SevenNet-l3i5 (machine-learned potential) run on full-Heusler Co2CrSi, Cr_Co (q = 0) defect, supercell size: 32 atoms, reference: pure elements finished: E_f = -0.02 eV
PBE run on AlAs3Ga2(100) surface [Imm2], film thickness 6.0 Å finished: E_vac − E_CBM = 4.81 eV